First-principles data

Task: estimate the Stillinger-Weber (force field) result for Zn4SSe2Te (P3m1).
Answer: lowest optical-branch frequency at the BZ center (negative for an imaginary mode) 51.88 cm^-1